First-principles data

We ran r2SCAN on the F_O defect in a-Ga-Zn-O (Ga/Zn = 5/1) (at an O site originally bonded to Ga at 1.83 Å, Ga at 1.84 Å, Ga at 1.92 Å) (remark: a learned potential made the glass; not checked against measurements; one site in one model; one of its charges may have a lower form; the ion has left its site, so it's more like an interstitial near a neutral vacancy; includes a lasting rearrangement of the glass) and found that its transition level below conduction band (+1/-1) is -0.06 eV.
When H interstitial in amorphous In-Sn-Zn-O (In:Sn:Zn = 1:1:1) (150-atom sample no. 6) is calculated with HSE06 (relaxed in HSE06) (remark: a learned potential made the glass; not checked against measurements; the RPA puts such levels lower in energy), the transition level below conduction band (+1/-1, between each charge's most stable site, counting only the hydride at -1) is -1.32 eV and the transition level below conduction band (+1/-1, between each charge's most stable site) is -0.80 eV.
When cobalt on the boron site in freestanding monolayer h-BN is calculated with r2SCAN+rVV10 (remark: the conduction band edge is a weakly bound state; such values missed their lab check), the transition level below conduction band (+1/0) is 5.62 eV and the transition level below conduction band (0/-1) is 1.99 eV.
We ran HSE06 (relaxed in HSE06) on interstitial O in amorphous In-Ga oxide (In:Ga = 3:1) (mean over sites) (remark: a learned potential made the glass; not checked against measurements, and a related check on crystals missed) and found that its transition level below conduction band (0/-1) is 0.16 eV.
We ran HSE06 on a Ru interstitial in B-Nb2O5 (remark: a lower state may be missing; less sure for a partly filled d or f shell; the host's gap is unsure; this method missed its lab check) and found that its transition level below conduction band (+2/+1) is 0.32 eV.
When F on O's site in amorphous InGaZnO4 (cooled at 3 K/ps) (at an O site originally bonded to Ga at 1.82 Å, Zn at 1.91 Å, In at 2.07 Å) is calculated with HISS (remark: a learned potential made the glass; not checked against measurements; one site in one model; one of its charges may have a lower form; the ion has left its site, so it's more like an interstitial near a neutral vacancy; includes a lasting rearrangement of the glass), the transition level below conduction band (+1/-1) is -0.26 eV.
We ran HSE06 on O interstitial in amorphous In-Ga-Zn-O (In:Ga:Zn = 2:1:3) (at a site where it rests at charge 0 as a peroxide ion, with O bonded to Zn at 1.95 Å, Zn at 2.13 Å, In at 2.24 Å, and O bonded to Zn at 2.02 Å, Ga at 2.16 Å, Zn at 2.47 Å) (remark: a learned potential made the glass; not checked against measurements, and a related check on crystals missed; a single hole may be bound too weakly; one site in one model; a lower form of another sort isn't counted) and found that its transition level below conduction band (0/-1) is 0.11 eV, its transition level below conduction band (-1/-2) is 1.53 eV and its transition level above valence band (-1/-2) is 0.69 eV.
When Cl on O's site in amorphous In-Zn oxide (In:Zn = 5:1) (at an O site originally bonded to In at 2.04 Å, In at 2.07 Å, In at 2.11 Å) is calculated with HSE06 (relaxed in HSE06) (remark: a learned potential made the glass; not checked against measurements; one site in one model; one of its charges may have a lower form; it settled at another place or with other bonds), the transition level below conduction band (+1/-1) is -2.09 eV.
When an extra H atom placed interstitially in amorphous In-Ga-Sn-Zn oxide with In:Ga:Sn:Zn = 2:1:1:2 (mean over sites) is calculated with HSE06 (remark: a learned potential made the glass; not checked against measurements; the RPA puts such levels lower in energy; some of its traps are shallow in r2SCAN, and may ionise in a larger cell), the transition level below conduction band (+1/-1) is -0.86 eV and the transition level below conduction band (+1/-1, after any downhill hop at each charge) is -0.87 eV.
We ran DD-PBE0 on chlorine incorporated in place of oxygen in an amorphous oxide of In, Ga and Zn in the atomic ratio 10:1:1 (at an O site originally bonded to In at 2.01 Å, In at 2.12 Å, In at 2.14 Å) (remark: a learned potential made the glass; not checked against measurements; one site in one model; one of its charges may have a lower form; includes a lasting rearrangement of the glass) and found that its transition level below conduction band (+1/-1) is -0.66 eV.